Calculated properties

K3Na3Li6As4 (No. 8) was studied in PET-OMat-S (machine-learned potential), where its ΔE_f equals -0.46 eV per atom.
Sn2BiNbO6 (No. 38) was studied in WC (remark: doubtful), where its conduction-band effective mass equals 1.17 m₀.
Within LDA, HfW2VN2 (P4mm) (at 4 GPa) is found to have an average DOS within approximately ±0.2 eV of the Fermi level of 0.422 states/eV per atom.
Within r²SCAN+rVV10, AlBNP (No. 156) is found to have an average DOS within approximately ±0.2 eV of the Fermi level of 0.120 states/eV per atom.
Within r²SCAN, Cu3Au-type PtCu3 is found to have an average DOS within approximately ±0.2 eV of the Fermi level of 0.391 states/eV per atom.
SrPbTi2O6 (P4/mmm) (-2% biaxial strain in the (001) plane) was studied in vdW-DF-cx (remark: doubtful), where its harmonic average of the effective mass of holes over crystal directions equals 1.380 m₀.
Within PBE0@PBE, YInAlN3 (No. 107) (external pressure of 5 GPa) is found to have a calculated energy gap of 2.90 eV.
Within rSCAN, NaCrP2S7 (No. 5) is found to have a maximum spin magnetic moment on a single atom of 2.844 Bohr magnetons.